[r2SCAN meta-GGA] ordered La₂Ga₀.₅Al₀.₅ [C2/m]: field gradient Vzz (Ga) = 5.51 ×10²¹ V/m², field gradient's asymmetry (Ga) = 0.43, quadrupole coupling size (Ga) = 22.8 MHz, highest NQR line (Ga) = 11.7 MHz, field gradient Vzz (Al) = 2.17 ×10²¹ V/m², field gradient's asymmetry (Al) = 0.38
[r2SCAN+rVV10] C₁₀H₁₄AuF₃N₅O₂P [P1̄], 197Au Mössbauer spectrum: quadrupole splitting (Au) = -7.67 mm/s, field gradient Vzz (Au) = -72.2 ×10²¹ V/m², field gradient's asymmetry (Au) = 0.09
[r2SCAN meta-GGA] Ag₅PS₄Cl₂ [Amm2]: rms displacement along one axis at 298 K (Ag) = 0.222 Å, rms displacement along one axis at 298 K (P) = 0.113 Å, rms displacement along one axis at 298 K (S) = 0.134 Å, rms displacement along one axis at 298 K (Cl) = 0.181 Å
[r2SCAN+SOC] Sc₂Co₃Zn [P6₃/mmc]: magnetic anisotropy constant = 0.14 MJ/m³, magnetic anisotropy energy = 0.025 meV per magnetic atom, magnetic anisotropy field = 0.70 T, magnetic hardness parameter = 0.85, bound on the energy product = 47 kJ/m³
[r2SCAN meta-GGA] V₂PdPt₅ [Pbam]: field gradient's asymmetry (V) = 0.47
[r2SCAN+SOC] Hf₃Fe₈Si [R3m]: magnetic anisotropy constant = -0.21 MJ/m³, magnetic anisotropy energy = -0.027 meV per magnetic atom
[r2SCAN meta-GGA] CaAuInAl [Cmc2₁], 197Au Mössbauer spectrum: quadrupole splitting (Au) = 0.83 mm/s, field gradient Vzz (Au) = 6.91 ×10²¹ V/m², field gradient's asymmetry (Au) = 0.94
[r2SCAN+SOC] V4MnRh5 [P4/mmm]: magnetic anisotropy constant = -0.063 MJ/m³, magnetic anisotropy energy = -0.011 meV per magnetic atom
[r2SCAN meta-GGA] Cu₂ZnGeTe₂S₂ [C2]: rms displacement along one axis at 0 K (Cu) = 0.052 Å, rms displacement along one axis at 0 K (Zn) = 0.049 Å, rms displacement along one axis at 0 K (Ge) = 0.041 Å, rms displacement along one axis at 0 K (Te) = 0.038 Å, rms displacement along one axis at 0 K (S) = 0.050 Å
[r2SCAN+rVV10] Pd₅SbSe₂ [I4/mmm]: bulk over shear modulus = 2.41
[r2SCAN meta-GGA] Sr₂IrAgC [P4/mmm], 193Ir Mössbauer spectrum: quadrupole splitting (Ir) = -13.84 mm/s, field gradient Vzz (Ir) = -89.8 ×10²¹ V/m², field gradient's asymmetry (Ir) = 0.00
[r2SCAN+SOC] Nb₂CoAl₃ [P6₃/mmc]: orbital moments (spins along c, Nb) = 0.014 μB
[r2SCAN with HSE06 band edges] Na₄CdU₃N₈ [R3̄m], Na-on-Cd antisite, host decomposition products as atomic reservoirs: formation energy with Fermi level at valence band top (charge 0) = 0.56 eV
[HSE06 hybrid DFT] 3R-tungsten disulfide, S-on-W antisite: transition level above valence band (0/-1) = 0.75 eV, transition level below conduction band (0/-1) = 0.85 eV, transition level above valence band (-1/-2) = 1.35 eV, transition level below conduction band (-1/-2) = 0.26 eV
[r2SCAN+rVV10] NaLa₆OsI₁₂ [R3̄]: quadrupole coupling size (La) = 8.39 MHz, highest NQR line (La) = 1.75 MHz, field gradient Vzz (Os) = -0.37 ×10²¹ V/m², field gradient's asymmetry (Os) = 0.00, quadrupole coupling size (Os) = 7.76 MHz, highest NQR line (Os) = 3.88 MHz
[r2SCAN+rVV10] ordered Cs₃AuBr₀.₅Cl₁.₅ [C2/m]: field gradient Vzz (Au) = 1.20 ×10²¹ V/m², field gradient's asymmetry (Au) = 0.03, quadrupole coupling size (Au) = 15.8 MHz, highest NQR line (Au) = 7.92 MHz
[r2SCAN+SOC] MnAu5Zn6 [Immm]: orbital moments (spins along b, Mn) = 0.005 μB, orbital moments (spins along a, Mn) = 0.000 μB
[HSE06+SOC] Mg₂Al₂Te₂S₃ [P3̄m1], holes: Seebeck coefficient at 300 K (doping 1e+21 per cm³) = 18 μV/K
[r2SCAN+U] SmCu3Fe4O12 [Im-3], at 600 K: frequency below which heat is carried (50%) = 65 cm-1, frequency below which heat is carried (90%) = 249 cm-1
[r2SCAN meta-GGA] apatite-type Sr₅V₃O₁₂Br, calculated at 300 K: frequency below which heat is carried (50%) = 44 cm-1
[r2SCAN+rVV10] Cs₂AuI₆Br [I4/mmm]: field gradient Vzz (Au) = 11.5 ×10²¹ V/m², field gradient's asymmetry (Au) = 0.00
[r2SCAN+rVV10] C7H5N [C2/c]: mean Bader charge (H) = 0.09 e
[r2SCAN+SOC] Co₂NiZnN [P4/mmm]: magnetic anisotropy constant = -0.68 MJ/m³, magnetic anisotropy energy = -0.11 meV per magnetic atom
[r2SCAN meta-GGA] CsMn(CN)3 [Fm-3m], at 600 K: frequency below which heat is carried in 100 nm grains (50%) = 130 cm-1, frequency below which heat is carried in 100 nm grains (90%) = 353 cm-1
[r2SCAN meta-GGA] HfFeIrAl [F4̄3m]: electron polaron mass = 0.59 m_e
[r2SCAN+SOC] La₂Co₃NiAs₄ [P4̄m2]: orbital moments (spins along c, La) = -0.005 μB, orbital moments (spins along a, La) = -0.005 μB
[r2SCAN meta-GGA] Ir₀.₂₅Sn₀.₇₅O₂ [P4₂/mnm], random alloy: mixing energy = 42.5 meV/atom, interaction parameter = 0.680 eV per shared site, net spin moment = 0.08 μB/atom, volume above Vegard's law = 0.5 %
[r2SCAN+rVV10] rhombohedral Sb₂TeSe₂(0001) with a hexagonal Ba₄Ta₂O₉(0001) overlayer: interface dipole = -0.54 eV
[r2SCAN with HSE06 band edges] Sr₃O(CO₄) [I4/mcm], S on the O site, position 16l, fractional coordinates 0.12, 0.62, 0.33, optimal growth conditions for incorporating the defect: formation energy with Fermi level at valence band top (charge +1) = 0.84 eV
[r2SCAN meta-GGA] BiIrO₄ [P2₁/c]: quadrupole coupling size (Ir) = 190 MHz, highest NQR line (Ir) = 106 MHz
[r2SCAN+SOC] MnAgZn₆ [P4/mmm]: magnetic anisotropy constant = 0.037 MJ/m³, magnetic anisotropy energy = 0.027 meV per magnetic atom, magnetic anisotropy field = 0.27 T, magnetic hardness parameter = 0.62, bound on the energy product = 24 kJ/m³
[DD-RSH-CAM] Bi₄Cu₄S₉ [Pnma], Br on the S site, multiplicity 4, Wyckoff letter c, fractional position 0.03, 0.25, 0.88: transition level above valence band (+1/0) = 1.73 eV, transition level below conduction band (+1/0) = 0.00 eV